Simulation summary

## orthorhombic CdSr2As2 (space group No. 36)
r2SCAN results
crystal density: 5.01 g cm⁻³
energy relative to the most stable decomposition products: -77 meV atom⁻¹
cohesive energy of the solid: 3.23 eV atom⁻¹

## rhombohedral Cr4B11 (space group No. 160)
PBE results
crystal density: 4.81 g cm⁻³
energy relative to the most stable decomposition products: 48 meV atom⁻¹
cohesive energy of the solid: 6.00 eV atom⁻¹
electronic density of states at the Fermi level N(EF): 0.34 per eV per atom